Calculated properties

crystal	symmetry	system	method	volume [Å³/atom]
MgHg₃Se₄	Amm2, #38	-	SevenNet-l3i5 (machine-learned potential)	30.1
Sn5SSe3Te	R3m	-	PBEsol	26.7
Cd₄GeSiO₈	P2/m, #10	(010) biaxial strain, ε = +2.4%	r2SCAN	11.6
LaPt2P	Cmmm	-	PBEsol	19.1